DFT results

[r2SCAN+D3(BJ)] C₂GaGeV₄(112̄0) (P6̄m2, hexagonal), film 4.4 angstroms in thickness: vacuum work function = 3.91 eV
[DFT-r2SCAN] B₂Ba₃Rh₇ (C2/m, monoclinic), neutral Rh vacancy (6-fold site), simulation box of 36 atoms: average outward breathing displacement of the defect's nearest neighbours = 0.061 angstrom, maximum host-atom displacement Δr_max = 0.082 angstrom
[PBEsol+DMFT] Co₃Sn₄ (R3̄m, rhombohedral): calculated band gap Eg = 0.00 eV
[DFT-r2SCAN] GeNiSiY(001) (Cmcm, orthorhombic), film 6.0 angstroms in thickness: avg. NN distance rNN = 2.498 angstrom, vertical distance between the film's topmost and bottommost nuclei = 4.321 angstrom, minimum atomic pair distance r_min = 2.251 angstrom
[r2SCAN+SOC] Pd3In2Sb (Cmcm) (remark: doubtful: it includes the strain energy of another functional's geometry): formation enthalpy = -0.51 eV atom⁻¹
[DFT-PBEsol] AlBGa₂P₄ (P3m1, trigonal), neutral Ga vacancy (site 1 of 2), 32-atom simulation cell, with respect to the elemental phases (remark: doubtful): formation energy E_f = 3.43 eV
[DFT-HSE06] CoTa₈(110) (I4/mmm, tetragonal), film 13.5 angstroms in thickness: DOS within ~0.2 eV of EF = 0.672 states/eV per atom
[DFT-HSE06] Pd₂Sc₃(100) (P4/mbm, tetragonal), film 7.3 angstroms in thickness (remark: doubtful: it includes the strain energy of another functional's geometry): E_surf = 1.44 J/m^2
[DFT-PBEsol] Hf2S (P63/mmc), Mn substituting for Hf, 1 in 16: ΔE_sub = 1.69 eV
[DFT-PBEsol] Li₃O₈Ti₄ (C2/m, monoclinic), Ti-site Hf (site 1 of 3), 25% Hf-doped: DOS within ~0.4 eV of EF = 0.258 states/eV per atom
[DFT-HSE06] BaMgY2O5 (Immm), (100) surface, 7.5 Å film: calculated direct band gap = 3.638 eV
[DFT-r2SCAN] CeCoGe(100) (P4/nmm, tetragonal), film 4.1 angstroms in thickness: DOS within ~0.2 eV of EF = 1.297 states/eV per atom, spin polarisation near the Fermi level = 60.42 %, maximum local spin moment = 0.627 μB
[DFT-r2SCAN] IrSnY(001) (Pnma, orthorhombic), film 4.0 angstroms in thickness: vacuum work function = 3.13 eV
[MACE-MPA-0 (machine-learned potential)] AlCoRh₂ (P3m1, trigonal): cell volume per atom = 13.4 Å3/atom
[DFT-PBEsol] Pt₂Se₃TaTe₃ (Cm, monoclinic): frequency of the lowest Γ-point optical mode (negative values denote imaginary frequencies) = 50.37 1/cm
[DFT-PBEsol] Cd7ZnSe5Te3 (P3m1), Bi substituting for Se (site 3 of 5), 1 in 15: ΔE_sub = 2.34 eV
[DFT-HSE06] MoNi₂Si₂(100) (P4/mbm, tetragonal), film 10.1 angstroms in thickness: DOS within ~0.2 eV of EF = 0.385 states/eV per atom
[OFR2] ordered Ge₀.₃₇₅Sn₀.₅Si₀.₁₂₅ (I4̄2m, tetragonal) (remark: doubtful: it includes the strain energy of another functional's geometry): formation enthalpy = 0.05 eV atom⁻¹
[DFT-r2SCAN] TiNb3C3 (R3m), neutral N interstitial, 28-atom cell: DOS within ~0.4 eV of EF = 0.323 states/eV per atom
[vdW-DF2] AgAuF₆ (P312, trigonal), Ag-site Cd, 1 out of 6 (remark: doubtful: it includes the strain energy of another functional's geometry): ΔE_sub = -2.47 eV
[MEAM (force field)] Fe₂MnNi (P3m1, trigonal): GH = 53.48 GPa, polycrystalline Young's modulus (Hill) = 145.0 GPa, elastic stiffness coefficient c11 = 249.0 GPa, elastic stiffness coefficient c12 = 140.1 GPa, elastic stiffness coefficient c13 = 114.2 GPa, elastic stiffness coefficient c33 = 267.6 GPa
[DFT-r2SCAN] BiLaTeY(112̄0) (R3m, rhombohedral), film 9.0 angstroms in thickness: vacuum work function = 3.21 eV
[PET-MAD-S 1.6 (machine-learned potential)] BiGePt₂(010) (Pbcm, orthorhombic), film 10.9 angstroms in thickness: E_surf = 0.79 J/m^2
[DFT-r2SCAN] Ga₂In₃P₃Sb₂ (Cm, monoclinic), Ga-site Zn (next to 2 P and 2 Sb), 1 out of 6: unit cell dimension a = 14.07 angstrom, length of lattice vector b = 4.141 angstrom, unit-cell edge length c = 10.39 angstrom, mean dopant–neighbour distance over the 4 closest atoms = 2.504 angstrom, relative change in volume per atom = -0.573 %
[DFT-PBEsol] MgPd₂ (Pnma, orthorhombic): DOS within ~0.4 eV of EF = 0.396 states/eV per atom
[DFT-PBEsol] O₆Rh₂W(001) (P4₂/mnm, tetragonal), film 18.0 angstroms in thickness: E_surf = 1.59 J/m^2
[DFT-PBEsol] At₂Sn, Sn-site Ag in a sheet, 1 out of 12: vacuum work function = 5.30 eV
[DFT-HSE06] O₅PbTi₂ (Pmmn, orthorhombic): formation enthalpy = -2.68 eV atom⁻¹
[DFT-HSE06] La₆MoO₁₂ (R3̄, rhombohedral), O-site S (next to 4 La), 1 out of 24: calculated widest gap in the density of states around EF = 3.463 eV, calculated energy of the lowest unoccupied state relative to the highest occupied state = 3.463 eV
[DFT-r2SCAN] Sr2SeBr2 (R-3m): calculated band gap Eg = 3.93 eV
[vdW-DF-C09] CaCu₂Ge₂Y (P3̄m1, trigonal), neutral Cu-on-Ge antisite defect, simulation box of 24 atoms: DOS within ~0.4 eV of EF = 0.468 states/eV per atom
[r2SCAN+D3(BJ)] GeO₈Si₂Zn₂ (C2/m, monoclinic) (remark: doubtful: it includes the strain energy of another functional's geometry): formation enthalpy = -2.19 eV atom⁻¹